transition-state theory with Eckart tunneling on ωB97M-V//ωB97X-D3(BJ) predicts that the gas-phase ligand transfer Pt(CH3)2(1,5-cod) + AlI3 → Pt(CH3)(1,5-cod)I + Al(CH3)I2 (cod: 1,5-cyclooctadiene) (remark: not checked against measurements; part of the path wasn't followed, so the barrier may be higher; overstated, as the saddle lies below the reactants) has a log10 k at 100 °C (high-pressure limit, k in cm³ molecule⁻¹ s⁻¹) of -9.8, a log10 k at 200 °C (high-pressure limit, k in cm³ molecule⁻¹ s⁻¹) of -9.8, a log10 k at 300 °C (high-pressure limit, k in cm³ molecule⁻¹ s⁻¹) of -10.4 and a log10 k at 400 °C (high-pressure limit, k in cm³ molecule⁻¹ s⁻¹) of -11.2. transition-state theory with Eckart tunneling on PBE0-D3(BJ)//ωB97X-D3(BJ) predicts that the gas-phase reaction Ir(hfac)(CO)2 + Si2H6 → Ir(SiH3)2(hfac)(CO)2 (hfac: hexafluoroacetylacetonate) (remark: the same calculation in ωB97M-V missed its lab check on rates; may be far slower at low pressure) has a log10 k at 100 °C (high-pressure limit, k in cm³ molecule⁻¹ s⁻¹) of -25.1, a log10 k at 200 °C (high-pressure limit, k in cm³ molecule⁻¹ s⁻¹) of -23.0, a log10 k at 300 °C (high-pressure limit, k in cm³ molecule⁻¹ s⁻¹) of -21.5 and a log10 k at 400 °C (high-pressure limit, k in cm³ molecule⁻¹ s⁻¹) of -20.5.